First-principles data

formula & space group & system & functional & remark & result & measured \\
\hline
LaBaTe$_2$ & R$\bar{3}$m & Se dopant on a Te site, substituted fraction x = 1/14 & DFT-HSE06 & doubtful & density of states within about 0.4 eV of the Fermi energy 0.383 states/eV per atom & - \\
wolframite-type MgMoO4 & P2/c & - & DFT-PBEsol & - & effective mass of electrons 1.80 m_e & - \\
YOBr & P4/nmm & - & MACE-MPA-0 (machine-learned potential) & - & average volume per atom 21.2 A^3/atom & - \\
HfIr2Zn & Fm-3m & (110) surface, 11.0 Å film & DFT-r2SCAN & - & calculated E$_{gap}$ 0.00 eV & - \\
GaPbIO6 & P312 & (11-20) surface, 5.2 Å film & HSEsol & - & ionization energy 7.57 eV & - \\
AuPdCs$_2$O$_4$ & Amm2 & (010) slab, 5.2 Å slab & DFT-HSE06 & - & calculated E$_{gap}$ 0.00 eV & - \\
NiPdCo$_4$Fe$_6$ & P2/m & neutral vacant Co site (site 2 of 2), calculated in a cell of 24 atoms & DFT-r2SCAN & - & density of states within about 0.4 eV of the Fermi energy 0.668 states/eV per atom; spin polarization around the Fermi energy -61.04 %; M$_{tot}$ per cell 50.82 μB; largest on-site spin moment 3.148 μB & - \\
silicon(IV) oxide & Cmc2$_1$ & - & DFT-HSE06 & - & calculated widest gap in the density of states around E$_F$ 7.308 eV; calculated occupied-unoccupied gap 7.308 eV & SiO2 (amorphous, fused silica): band gap = 9.0 eV (298 K) \\
Nb3Mo3Al2C4 & P3m1 & neutral Al interstitial, 48-atom cell & DFT-r2SCAN & doubtful: the cells may differ in a second way, such as a distortion that only some of them made, so their differences needn't come from the stated change & density of states within about 0.4 eV of the Fermi energy 0.505 states/eV per atom & - \\
PbSrBaS$_4$ & P2$_1$/m & - & mBJ & doubtful & effective mass of electrons 1.24 m_e & - \\
ZnBa$_2$ & I4/mmm & (110) slab, 14.3 Å slab & MS1 & - & density of states within about 0.2 eV of the Fermi energy 1.082 states/eV per atom & - \\
NbVO$_4$ & C2/c & (010) slab, 10.0 Å slab & DFT-PBEsol & - & net spin moment 0.33 Bohr magnetons per atom & - \\
ZrHf$_2$SeTe$_5$ & P3m1 & Y dopant on a Hf site (next to 3 Se and 3 Te), doped with 25% yttrium & r2SCAN+D3(BJ) & - & density of states within about 0.4 eV of the Fermi energy 0.254 states/eV per atom & - \\
GaIn$_6$N$_7$ & I$\bar{4}$m2 & - & DFT-PBEsol & - & second-order elastic constant C$_{33}$ 185.2 GPa; second-order elastic constant C$_{44}$ 84.39 GPa; Hill-averaged Poisson ratio 0.321; Vickers hardness H$_V$ from an empirical formula 8.652 GPa & - \\
PbSnSeTe & R-3m & Br substituting for Te (next to 6 Sn), 1 in 8 & PET-OMAD-S (machine-learned potential) & - & energy of substitution -0.43 eV & - \\
NiNb$_3$Se$_6$ & P6$_3$22 & Ga dopant on a Ni site, substituted fraction x = 1/4 & HISS & not the ground state & M$_{tot}$ per cell 5.365 μB; largest on-site spin moment 1.496 μB & - \\
ZnCd$_7$S$_5$Se$_3$ & P3m1 & As dopant on a Se site (site 1 of 3), substituted fraction x = 1/9 & PET-OMAD-S (machine-learned potential) & - & energy of substitution 1.83 eV & - \\
TaSn$_2$VSe$_8$ & P2/m & Te dopant on a Se site (next to 1 Sn and 2 Ta), substituted fraction x = 1/16 & rVV10 & - & density of states within about 0.4 eV of the Fermi energy 0.468 states/eV per atom & - \\
Pd$_6$Pt$_2$Nb & C2/m & (001) slab, 11.8 Å slab & DFT-HSE06 & - & E$_{vac}$ − E$_F$ 4.95 eV & - \\
NaCrF6 & Fm-3m & (001) surface, 8.1 Å film & SevenNet-l3i5 (machine-learned potential) & - & E$_{surf}$ 0.08 J m-2 & - \\
Ag$_2$MgGeTe$_4$ & I$\bar{4}$2m & (100) slab, 9.5 Å slab & WC & - & ionization energy 5.08 eV & - \\
Ge$_3$Se$_2$Te & P2$_1$/m & (010) slab, 6.1 Å slab & DFT-r2SCAN & - & calculated minimum direct energy gap 0.749 eV & - \\
NiIr$_2$O$_6$ & P4$_2$/mnm & (001) slab, 4.6 Å slab & BEEF-vdW & doubtful & density of states within about 0.2 eV of the Fermi energy 0.705 states/eV per atom; spin polarization around the Fermi energy 86.83 %; largest on-site spin moment 0.819 μB & - \\
PdCoTi$_2$ & P4/mmm & (110) slab, 5.9 Å slab & DFT-r2SCAN & doubtful & density of states within about 0.2 eV of the Fermi energy 0.796 states/eV per atom; spin polarization around the Fermi energy 14.22 %; largest on-site spin moment 1.431 μB & - \\
zirconium monosulfide & P4/nmm & Mg dopant on a Zr site, doped with 12.5% magnesium & DFT-r2SCAN & - & density of states within about 0.4 eV of the Fermi energy 0.499 states/eV per atom & - \\
InHf$_6$N & R$\bar{3}$ & (11$\bar{2}$0) slab, 8.4 Å slab & DFT-PBEsol & - & E$_{surf}$ 2.08 J m-2 & - \\
MoW$_2$TaSi$_8$ & C2/m & - & DFT-r2SCAN & - & density of states within about 0.4 eV of the Fermi energy 0.197 states/eV per atom & - \\
In$_2$PdSr$_2$ & C2/m & (001) slab, 11.0 Å slab & HSEsol & doubtful & density of states within about 0.2 eV of the Fermi energy 0.566 states/eV per atom & - \\
Ga$_2$Pd$_5$YLa & P4/mmm & - & DFT-HSE06 & - & density of states within about 0.4 eV of the Fermi energy 0.402 states/eV per atom & - \\
Cu$_2$Mg$_2$Ca & I4/mmm & - & PET-MAD-S 1.6 (machine-learned potential) & - & second-order elastic constant C$_{44}$ 24.25 GPa; Hill-averaged Poisson ratio 0.309; speed of sound (longitudinal, polycrystalline) 4.724 km/s; speed of sound (shear waves, polycrystal) 2.482 km/s; Debye temperature (elastic) 302.2 K & - \\
LaMg$_6$Ca & P$\bar{6}$m2 & neutral vacant Ca site, relative to the pure elements, supercell of 48 atoms & DFT (LDA) & doubtful: it includes the strain energy of another functional's geometry & formation enthalpy 1.65 eV & - \\
Al$_2$CuIr & Cmme & Cd dopant on an Ir site, substituted fraction x = 1/8 & DFT-r2SCAN & - & cell parameter a 5.167 Å; b-axis lattice constant 8.007 Å; c-axis lattice parameter 5.264 Å; average bond length at the dopant site (14 nearest neighbors) 2.849 Å; volumetric strain based on volume per atom 2.411 % & - \\